At the r²SCAN+rVV10 shifted to the HSE06 gap level, C14H9ClN2O2S [P-1] shows a long-wavelength index of refraction of 1.97, a high-frequency relative permittivity of 3.89, an index of refraction at 589 nm of 2.09, a static electronic birefringence of 0.722, a refractive-index anisotropy at 589 nm of 0.893 and an Abbe number (νd) of 9.6.
At the r²SCAN+rVV10 shifted to the HSE06 gap level, Sr(H2PO4)2 [P1] shows a long-wavelength index of refraction of 1.57, a high-frequency relative permittivity of 2.47, an index of refraction at 589 nm of 1.58, a static electronic birefringence of 0.051, a refractive-index anisotropy at 589 nm of 0.052 and an Abbe number (νd) of 89.
According to r²SCAN+U shifted to the HSE06 gap, MoLi3O4 [Pmmn] has a long-wavelength index of refraction of 2.07, a high-frequency relative permittivity of 4.30, an index of refraction at 589 nm of 1.99, a static electronic birefringence of 0.081, a refractive-index anisotropy at 589 nm of 0.394 and an absorption threshold for vertical transitions at α = 1 μm⁻¹ of 1.43 eV.
At the r²SCAN+rVV10 shifted to the HSE06 gap level, PuLaTl2S4 [P2/m] shows a long-wavelength index of refraction of 2.44, a high-frequency relative permittivity of 5.94, an index of refraction at 589 nm of 2.56, a static electronic birefringence of 0.040, a refractive-index anisotropy at 589 nm of 0.061 and an absorption threshold for vertical transitions at α = 1 μm⁻¹ of 2.65 eV.
At the r²SCAN+U+rVV10 shifted to the HSE06 gap level, CrTlH2Cl8 [P-1] shows a long-wavelength index of refraction of 1.94, a high-frequency relative permittivity of 3.76, an index of refraction at 589 nm of 2.01, a static electronic birefringence of 0.211, a refractive-index anisotropy at 589 nm of 0.235 and an Abbe number (νd) of 16.
According to r²SCAN shifted to the HSE06 gap, YScO3 [P63cm] has a long-wavelength index of refraction of 1.92, a high-frequency relative permittivity of 3.70, an index of refraction at 589 nm of 1.95, a static electronic birefringence of 0.033, a refractive-index anisotropy at 589 nm of 0.036 and an Abbe number (νd) of 43.
According to r²SCAN shifted to the HSE06 gap, GaBiBa2O6 [R-3m] has a long-wavelength index of refraction of 2.09, a high-frequency relative permittivity of 4.37, an index of refraction at 589 nm of 2.20, a static electronic birefringence of 0.007, a refractive-index anisotropy at 589 nm of 0.009 and an absorption threshold for vertical transitions at α = 1 μm⁻¹ of 2.59 eV.
According to r²SCAN+U shifted to the HSE06 gap, NpCoHgO6 [P-31c] has a long-wavelength index of refraction of 2.46, a high-frequency relative permittivity of 6.05, an index of refraction at 589 nm of 2.75, a static electronic birefringence of 0.214, a refractive-index anisotropy at 589 nm of 0.366 and an absorption threshold for vertical transitions at α = 1 μm⁻¹ of 2.08 eV.
According to r²SCAN shifted to the HSE06 gap, NbCa2Li3O6 [C2/m] has a long-wavelength index of refraction of 1.89, a high-frequency relative permittivity of 3.58, an index of refraction at 589 nm of 1.93, a static electronic birefringence of 0.065, a refractive-index anisotropy at 589 nm of 0.069 and an Abbe number (νd) of 35.
At the r²SCAN shifted to the HSE06 gap level, MnLi2S3 [C2/m] shows a long-wavelength index of refraction of 3.28, a high-frequency relative permittivity of 10.8, an index of refraction at 589 nm of 3.54, a static electronic birefringence of 0.451, a refractive-index anisotropy at 589 nm of 0.769 and an absorption threshold for vertical transitions at α = 1 μm⁻¹ of 1.51 eV.
At the r²SCAN shifted to the HSE06 gap level, YBa2O3F [P4/nmm] shows a long-wavelength index of refraction of 1.83, a high-frequency relative permittivity of 3.34, an index of refraction at 589 nm of 1.86, a static electronic birefringence of 0.020, a refractive-index anisotropy at 589 nm of 0.020 and an Abbe number (νd) of 41.
At the r²SCAN+rVV10 shifted to the HSE06 gap level, SiTe2 [P21/c] shows a long-wavelength index of refraction of 2.85, a high-frequency relative permittivity of 8.12, an index of refraction at 589 nm of 3.32, a static electronic birefringence of 0.217, a refractive-index anisotropy at 589 nm of 0.507 and an absorption threshold for vertical transitions at α = 1 μm⁻¹ of 1.87 eV.
According to r²SCAN shifted to the HSE06 gap, ordered In0.75Ga0.25N [Cm] has a long-wavelength index of refraction of 2.60, a high-frequency relative permittivity of 6.76, an index of refraction at 589 nm of 2.56, a static electronic birefringence of 0.031, a refractive-index anisotropy at 589 nm of 0.097 and an absorption threshold for vertical transitions at α = 1 μm⁻¹ of 1.07 eV.
According to r²SCAN+U shifted to the HSE06 gap, LiFeVP2O10H2 [P1] has a long-wavelength index of refraction of 1.84, a high-frequency relative permittivity of 3.40, an index of refraction at 589 nm of 1.90, a static electronic birefringence of 0.118, a refractive-index anisotropy at 589 nm of 0.147 and an Abbe number (νd) of 19.
According to r²SCAN shifted to the HSE06 gap, strontianite (SrCO3) [Pnma] has a long-wavelength index of refraction of 1.63, a high-frequency relative permittivity of 2.67, an index of refraction at 589 nm of 1.65, a static electronic birefringence of 0.157, a refractive-index anisotropy at 589 nm of 0.165 and an Abbe number (νd) of 70. As measured, it has a refractive index of 1.61 (at 589 nm) and a size of the birefringence of 0.148 (strontianite, at 589 nm).
At the r²SCAN shifted to the HSE06 gap level, ordered Li3As0.5P0.5 [P-6m2] shows a long-wavelength index of refraction of 2.53, a high-frequency relative permittivity of 6.41, an index of refraction at 589 nm of 2.81, a static electronic birefringence of 0.045, a refractive-index anisotropy at 589 nm of 0.094 and an absorption threshold for vertical transitions at α = 1 μm⁻¹ of 2.76 eV.
According to r²SCAN+rVV10 shifted to the HSE06 gap, AuCu2RbS2 [C2/m] has a long-wavelength index of refraction of 2.36, a high-frequency relative permittivity of 5.59, an index of refraction at 589 nm of 2.61, a static electronic birefringence of 0.407, a refractive-index anisotropy at 589 nm of 0.635 and an absorption threshold for vertical transitions at α = 1 μm⁻¹ of 2.63 eV.
According to r²SCAN shifted to the HSE06 gap, RhCo2S4 [Imma] has a long-wavelength index of refraction of 3.98, a high-frequency relative permittivity of 15.8, an index of refraction at 589 nm of 3.49, a static electronic birefringence of 0.155, a refractive-index anisotropy at 589 nm of 0.929 and an absorption threshold for vertical transitions at α = 1 μm⁻¹ of 1.51 eV.
At the r²SCAN+rVV10 shifted to the HSE06 gap level, ZrRb2Cl8 [C2/m] shows a long-wavelength index of refraction of 1.75, a high-frequency relative permittivity of 3.06, an index of refraction at 589 nm of 1.80, a static electronic birefringence of 0.278, a refractive-index anisotropy at 589 nm of 0.330 and an Abbe number (νd) of 21.
At the r²SCAN shifted to the HSE06 gap level, SnV4O12 [C2] shows a long-wavelength index of refraction of 2.01, a high-frequency relative permittivity of 4.03, an index of refraction at 589 nm of 2.08, a static electronic birefringence of 0.089, a refractive-index anisotropy at 589 nm of 0.093 and an Abbe number (νd) of 21.
At the r²SCAN shifted to the HSE06 gap+SOC level, TlPb2BrCl4 [C2/m] shows a long-wavelength index of refraction of 2.25, a high-frequency relative permittivity of 5.05, an index of refraction at 589 nm of 2.37, a static electronic birefringence of 0.102, a refractive-index anisotropy at 589 nm of 0.139 and an Abbe number (νd) of 13.
At the r²SCAN shifted to the HSE06 gap level, Cu3NaK4F12 [Im-3m] shows a long-wavelength index of refraction of 2.48, a high-frequency relative permittivity of 6.14, an absorption threshold for vertical transitions at α = 1 μm⁻¹ of 1.15 eV, a computed offset of the absorption onset above the band gap of 0.00 eV, an absorption threshold for vertical transitions at α = 10 μm⁻¹ of 1.18 eV and a direct optical absorption coefficient α at λ = 589 nm of 33 per μm.
According to r²SCAN+rVV10 shifted to the HSE06 gap, C16H13Br2NO [P2_1/m] has a long-wavelength index of refraction of 1.91, a high-frequency relative permittivity of 3.63, an index of refraction at 589 nm of 2.01, a static electronic birefringence of 0.567, a refractive-index anisotropy at 589 nm of 0.745 and an Abbe number (νd) of 8.5.
At the r²SCAN shifted to the HSE06 gap level, Zn3YP3 [P6_3/mmc] shows a long-wavelength index of refraction of 3.29, a high-frequency relative permittivity of 10.8, an index of refraction at 589 nm of 4.03, a static electronic birefringence of 0.057, a refractive-index anisotropy at 589 nm of 0.084 and an absorption threshold for vertical transitions at α = 1 μm⁻¹ of 2.07 eV.